First-principles data

Ba3 Lu2 O6 in No. 139
functional: a fit to the RPA's screening (on r2SCAN's bands)
inverse screening radius: 1.37 Å⁻¹

CuAlSiSe4 in I-4
functional: HSE
formation energy per atom: -0.6 eV per atom

Fe1 Ir1 O4 in No. 65
functional: r²SCAN
bulk modulus B0: 216 GPa

Ba24 O40 Rh1 Sn7 in No. 82
functional: r²SCAN
cell volume per atom: 19 Å^3/atom

Li12 Mo5 O17 in No. 2
functional: r²SCAN
μ0M: 0.00 T

Ca1 Cd1 S1 Se1 in No. 156
functional: r2SCAN+rVV10
crystal density: 3.93 g cm⁻³
decomposition energy (negative if stable): 166 meV/atom
atomization energy per atom: 3.77 eV per atom

SrIn in Fdd2
functional: r²SCAN
crystal density: 4.88 g cm⁻³
decomposition energy (negative if stable): -29 meV/atom
atomization energy per atom: 2.66 eV per atom
density of states at the Fermi level: 0.16 per eV per atom

Pb3GeI8 in R-3m
functional: r2SCAN+rVV10
modulus of elasticity in shear: 8 GPa
Young modulus: 20 GPa

Rh1 Sb16 Si7 Zn8 in No. 82, (112) face
functional: r²SCAN
surface energy: 0.6 J m⁻²

Hg1 S5 Zn4 in No. 160
functional: HSE06 with spin-orbit coupling where it matters, at 300 K
density of states effective mass of holes calculated with the HSE06 hybrid functional: 2.28 m_0

Nb3 Re1 Zr2 in No. 166, (11-23) face
functional: r²SCAN
surface energy: 2.4 J m⁻²

davemaoite (CaSiO3) in No. 221, neutral oxygen vacancy
functional: r²SCAN
vacancy-induced change in total magnetic moment: 0.00 μB